Relaxed structures from a DFT study of the etch step (*Ge)(*GeH)2GeH + HBr(g) → (*GeH)2GeHBr + *GeH (HBr breaking the Ge-Ge back bond) on Ge(110), with one H on each top Ge atom

They can include metastable forms, forms that only their symmetry keeps from distorting, and reference structures, such as a clean host or a free molecule. Many lattices were held, and may come from another functional. Learned potentials proposed many of the starting structures, and made any amorphous part.

A slab (1 Br, 60 Ge and 25 H atoms), relaxed in r2SCAN+rVV10 with the first 24 atoms held:
86
Lattice="11.9997 0 0 0 11.3135 0 0 0 27.5" pbc="T T F"
H 2 0.518 6
H 6 0.518 6
H 10 0.518 6
H 0 3.724 6
H 4 3.724 6
H 8 3.724 6
H 2 6.175 6
H 6 6.175 6
H 10 6.175 6
H 0 9.381 6
H 4 9.381 6
H 8 9.381 6
Ge 2 1.414 7.253
Ge 6 1.414 7.253
Ge 10 1.414 7.253
Ge 0 2.828 7.253
Ge 4 2.828 7.253
Ge 8 2.828 7.253
Ge 2 7.071 7.253
Ge 6 7.071 7.253
Ge 10 7.071 7.253
Ge 0 8.485 7.253
Ge 4 8.485 7.253
Ge 8 8.485 7.253
Ge 2.001 0.003 9.239
Ge 6 0.001 9.237
Ge 10.001 0.002 9.239
Ge 0 4.244 9.235
Ge 4.001 4.243 9.238
Ge 7.999 4.244 9.237
Ge 2.001 5.656 9.236
Ge 6 5.657 9.24
Ge 9.999 5.656 9.237
Ge 0.001 9.902 9.236
Ge 4.001 9.903 9.233
Ge 8.001 9.904 9.232
Ge 2 1.415 11.235
Ge 6 1.413 11.234
Ge 9.999 1.414 11.236
Ge 0 2.833 11.233
Ge 4.002 2.832 11.237
Ge 7.998 2.832 11.236
Ge 2.001 7.066 11.233
Ge 6.001 7.069 11.238
Ge 10 7.067 11.234
Ge 0.001 8.485 11.23
Ge 4.001 8.487 11.225
Ge 8.001 8.487 11.225
Ge 0.003 4.241 13.233
Ge 4.006 4.244 13.239
Ge 7.998 4.244 13.238
Ge 2.004 5.657 13.235
Ge 10.002 5.657 13.236
Ge -0.001 9.895 13.231
Ge 3.998 9.894 13.225
Ge 8.002 9.893 13.226
Ge 2 11.312 13.229
Ge 6 11.303 13.223
Ge 9.999 11.312 13.23
Ge 6.002 5.67 13.25
Ge 1.997 1.417 15.213
Ge 6 1.431 15.186
Ge 10.002 1.419 15.213
Ge 0.001 2.808 15.209
Ge 3.993 2.809 15.217
Ge 8.006 2.811 15.216
Ge 2.005 7.085 15.211
Ge 6.002 7.1 15.234
Ge 9.998 7.085 15.213
Ge 0.001 8.466 15.209
Ge 3.996 8.481 15.213
Ge 8.007 8.481 15.214
H 6.001 0.512 16.444
H 2 0.512 16.47
H 10 0.514 16.47
H 0.001 3.71 16.468
H 4.01 3.703 16.481
H 7.989 3.705 16.48
H 2.008 6.18 16.468
H 6.001 6.193 16.489
H 9.995 6.179 16.469
H 0.001 9.374 16.465
H 3.972 9.401 16.456
H 8.029 9.401 16.457
H 5.996 10.805 17.774
Br 5.995 9.933 18.917

A slab (1 Br, 60 Ge and 25 H atoms), relaxed in r2SCAN+rVV10 with the first 24 atoms held:
86
Lattice="11.9997 0 0 0 11.3135 0 0 0 27.5" pbc="T T F"
H 2 0.518 6
H 6 0.518 6
H 10 0.518 6
H 0 3.724 6
H 4 3.724 6
H 8 3.724 6
H 2 6.175 6
H 6 6.175 6
H 10 6.175 6
H 0 9.381 6
H 4 9.381 6
H 8 9.381 6
Ge 2 1.414 7.253
Ge 6 1.414 7.253
Ge 10 1.414 7.253
Ge 0 2.828 7.253
Ge 4 2.828 7.253
Ge 8 2.828 7.253
Ge 2 7.071 7.253
Ge 6 7.071 7.253
Ge 10 7.071 7.253
Ge 0 8.485 7.253
Ge 4 8.485 7.253
Ge 8 8.485 7.253
Ge 2.001 0 9.237
Ge 6 0 9.236
Ge 9.999 0 9.236
Ge 3.998 4.246 9.234
Ge 7.996 4.243 9.239
Ge 11.997 4.247 9.234
Ge 1.998 5.658 9.237
Ge 5.999 5.657 9.237
Ge 9.995 5.657 9.239
Ge -0.001 9.902 9.235
Ge 4.001 9.9 9.236
Ge 7.999 9.899 9.237
Ge 1.998 1.414 11.232
Ge 5.996 1.415 11.227
Ge 10 1.414 11.229
Ge 3.996 2.832 11.228
Ge 7.999 2.83 11.236
Ge 11.998 2.834 11.23
Ge 1.998 7.069 11.232
Ge 5.999 7.062 11.238
Ge 9.996 7.065 11.238
Ge 4 8.483 11.231
Ge 7.996 8.483 11.232
Ge 11.997 8.485 11.229
Ge 2.001 0.001 13.228
Ge 5.991 0.005 13.219
Ge 10.004 0.003 13.224
Ge 0.002 4.241 13.234
Ge 3.999 4.24 13.231
Ge 6.008 5.645 13.235
Ge 2.001 5.659 13.23
Ge 9.997 5.654 13.241
Ge 0.001 9.897 13.226
Ge 3.999 9.894 13.23
Ge 7.995 9.91 13.22
Ge 8.004 4.222 13.253
Ge 2.003 1.426 15.21
Ge 5.989 1.416 15.198
Ge 10.011 1.417 15.21
Ge 0.005 2.813 15.212
Ge 4.002 2.813 15.207
Ge 7.999 2.786 15.233
Ge 2.004 7.083 15.211
Ge 6.002 7.078 15.212
Ge 10.01 7.094 15.213
Ge 0.01 8.481 15.211
Ge 4.005 8.468 15.211
Ge 8.001 8.47 15.191
H 5.956 0.494 16.432
H 10.041 0.491 16.45
H 2.004 0.517 16.465
H 0.002 3.716 16.47
H 4.01 3.715 16.466
H 7.992 3.687 16.491
H 2.001 6.177 16.467
H 6.014 6.181 16.474
H 9.995 6.197 16.475
H 0.008 9.386 16.468
H 4.009 9.371 16.469
H 7.995 9.382 16.457
H 7.975 10.636 17.816
Br 7.965 0.214 18.936

A slab (1 Br, 60 Ge and 25 H atoms), relaxed in r2SCAN+rVV10 with the first 24 atoms held:
86
Lattice="11.9997 0 0 0 11.3135 0 0 0 27.5" pbc="T T F"
H 2 0.518 6
H 6 0.518 6
H 10 0.518 6
H 0 3.724 6
H 4 3.724 6
H 8 3.724 6
H 2 6.175 6
H 6 6.175 6
H 10 6.175 6
H 0 9.381 6
H 4 9.381 6
H 8 9.381 6
Ge 2 1.414 7.253
Ge 6 1.414 7.253
Ge 10 1.414 7.253
Ge 0 2.828 7.253
Ge 4 2.828 7.253
Ge 8 2.828 7.253
Ge 2 7.071 7.253
Ge 6 7.071 7.253
Ge 10 7.071 7.253
Ge 0 8.485 7.253
Ge 4 8.485 7.253
Ge 8 8.485 7.253
Ge 2.002 0 9.237
Ge 6.002 0 9.238
Ge 10 0.001 9.24
Ge 0.001 4.244 9.235
Ge 4.002 4.242 9.238
Ge 8 4.243 9.238
Ge 2.002 5.654 9.236
Ge 6.001 5.656 9.239
Ge 10 5.655 9.236
Ge 0.001 9.9 9.237
Ge 4.002 9.901 9.235
Ge 8.001 9.899 9.236
Ge 2.002 1.412 11.233
Ge 6.001 1.41 11.237
Ge 10 1.412 11.238
Ge 0.001 2.828 11.228
Ge 4.002 2.831 11.237
Ge 7.999 2.83 11.236
Ge 2.001 7.061 11.235
Ge 6.001 7.061 11.242
Ge 10.001 7.06 11.235
Ge 0.001 8.479 11.229
Ge 4.002 8.48 11.226
Ge 8.002 8.479 11.226
Ge 0.003 4.229 13.235
Ge 4.004 4.237 13.244
Ge 7.997 4.236 13.242
Ge 10.003 5.647 13.234
Ge 2 5.65 13.236
Ge 0 9.887 13.23
Ge 3.999 9.889 13.223
Ge 8.005 9.887 13.224
Ge 1.999 11.306 13.225
Ge 6.002 11.297 13.224
Ge 10.001 11.305 13.231
Ge 6 5.664 13.256
Ge 1.998 1.408 15.213
Ge 6 1.411 15.198
Ge 10 1.411 15.216
Ge 0.001 2.799 15.213
Ge 3.997 2.795 15.216
Ge 8.001 2.798 15.216
Ge 2.001 7.082 15.211
Ge 6.001 7.099 15.238
Ge 10.003 7.075 15.212
Ge 0 8.467 15.214
Ge 3.994 8.478 15.211
Ge 8.012 8.472 15.209
H 8.04 9.396 16.45
H 2 0.5 16.469
H 6 0.499 16.454
H 9.997 0.506 16.473
H 0.001 3.704 16.47
H 4.01 3.692 16.479
H 7.988 3.696 16.478
H 2.005 6.178 16.469
H 6 6.193 16.493
H 9.998 6.172 16.47
H 3.964 9.402 16.452
H 11.998 9.374 16.469
H 5.985 10.449 17.855
Br 5.994 9.553 18.967

A slab (1 Br, 60 Ge and 25 H atoms), relaxed in r2SCAN+rVV10 with the first 24 atoms held:
86
Lattice="11.9997 0 0 0 11.3135 0 0 0 27.5" pbc="T T F"
H 2 0.518 6
H 6 0.518 6
H 10 0.518 6
H 0 3.724 6
H 4 3.724 6
H 8 3.724 6
H 2 6.175 6
H 6 6.175 6
H 10 6.175 6
H 0 9.381 6
H 4 9.381 6
H 8 9.381 6
Ge 2 1.414 7.253
Ge 6 1.414 7.253
Ge 10 1.414 7.253
Ge 0 2.828 7.253
Ge 4 2.828 7.253
Ge 8 2.828 7.253
Ge 2 7.071 7.253
Ge 6 7.071 7.253
Ge 10 7.071 7.253
Ge 0 8.485 7.253
Ge 4 8.485 7.253
Ge 8 8.485 7.253
Ge 2.001 0.001 9.239
Ge 10 0.001 9.239
Ge 3.996 4.244 9.242
Ge 7.998 4.243 9.242
Ge 11.997 4.242 9.238
Ge 1.995 5.66 9.239
Ge 5.998 5.656 9.236
Ge 10 5.659 9.24
Ge 0 9.902 9.236
Ge 3.996 9.894 9.24
Ge 8.004 9.897 9.238
Ge 6 11.302 9.22
Ge 2.006 1.412 11.238
Ge 6.001 1.402 11.202
Ge 9.999 1.412 11.237
Ge 0.003 2.826 11.236
Ge 4.008 2.824 11.238
Ge 7.996 2.822 11.236
Ge 1.991 7.067 11.241
Ge 6 7.071 11.23
Ge 10.008 7.067 11.24
Ge 0 8.5 11.241
Ge 3.996 8.481 11.241
Ge 8.004 8.483 11.235
Ge 2.021 0.003 13.239
Ge 9.978 0.004 13.239
Ge 0.002 4.218 13.249
Ge 4.014 4.243 13.234
Ge 7.99 4.242 13.23
Ge 1.997 5.645 13.235
Ge 10.006 5.645 13.233
Ge 6.002 5.67 13.232
Ge 0 9.923 13.241
Ge 4.001 9.881 13.248
Ge 7.999 9.879 13.244
Ge 6 11.273 13.156
H 6.003 0.918 14.361
Ge 2.036 1.404 15.237
Ge 9.964 1.405 15.238
Ge 0.001 2.769 15.224
Ge 1.992 7.082 15.209
Ge 6.003 7.08 15.224
Ge 10.014 7.08 15.207
Ge 0.002 8.481 15.202
Ge 3.996 8.457 15.232
Ge 8.011 8.457 15.229
Ge 3.861 3.028 15.351
Ge 8.139 3.032 15.351
H 3.322 4.111 16.33
H 8.68 4.117 16.327
Ge 6.001 2.51 16.442
H 2.045 0.497 16.491
H 9.955 0.497 16.491
H 0.002 3.678 16.478
H 6.001 6.142 16.462
H 1.96 6.199 16.479
H 10.046 6.197 16.477
H 0 9.371 16.47
H 3.971 9.354 16.491
H 8.037 9.354 16.486
Br 6.009 0.298 17.219
H 6 3.307 17.763
